STeTi, neutral V_Ti defect in a sheet, with +1% equibiaxial in-plane strain applied to a 36-atom cell by DFT-PBE → vertical distance between the top and bottom atoms 3.122 Å, average outward relaxation of the first-neighbor shell around the defect 0.084 Å, displacement d_max of the most displaced host atom 0.156 Å
trigonal CdH2O2 (P-3m1), nanosheet, 4 monolayers by r2SCAN+rVV10 → vertical distance between the top and bottom atoms 17.96 Å, mean layer spacing 4.601 Å
GeSbScTe4, neutral Te_Sc defect in a sheet, 28-atom simulation cell by DFT-PBEsol → vertical distance between the top and bottom atoms 10.62 Å, average outward relaxation of the first-neighbor shell around the defect -0.017 Å, displacement d_max of the most displaced host atom 1.147 Å
MoSTe, P_S defect in a sheet, with 25% phosphorus by DFT-PBEsol → vertical distance between the top and bottom atoms 3.342 Å, mean dopant–neighbour distance over the 3 closest atoms 2.385 Å, relative variation of the area per atom 1.977 %
SSeW, Cr_W defect in a sheet, with 14.3% chromium by DFT-PBEsol (remark: doubtful) → vertical distance between the top and bottom atoms 3.264 Å, mean dopant–neighbour distance over the 6 closest atoms 2.372 Å, relative variation of the area per atom -0.957 %
Ge2SSe, neutral V_Se defect in a sheet, 32-atom simulation cell by DFT-PBEsol → vertical distance between the top and bottom atoms 2.538 Å, average outward relaxation of the first-neighbor shell around the defect -0.410 Å, displacement d_max of the most displaced host atom 0.613 Å
SnGeSSe3, Al substituting for Ge in a sheet, 25% Al by DFT-r2SCAN → vertical distance between the top and bottom atoms 3.207 Å, mean dopant–neighbour distance over the 6 closest atoms 2.555 Å, relative variation of the area per atom -1.331 %
SnSe2 (stannic selenide), neutral Sn_Se defect in a sheet, with +0.5% equibiaxial in-plane strain applied to a 36-atom cell by DFT-PBE → vertical distance between the top and bottom atoms 4.044 Å, average outward relaxation of the first-neighbor shell around the defect 0.185 Å, displacement d_max of the most displaced host atom 0.722 Å